Computed values

r²SCAN gives As4GaSc3 (#156) a ΔHf of -0.99 eV/atom.